Computed values

Crystal	Case	Method	Remark	Emission linewidth at 0 K for hole capture by the -1 charge state [eV]
baddeleyite-type HfO₂	Au interstitial defect, net magnetization 1 μB (q = 0), 0 μB (q = -1)	HSE06	one charge is never the lowest (negative U); one vibration describes it poorly; the host also self-traps holes; such values missed their lab check	0.41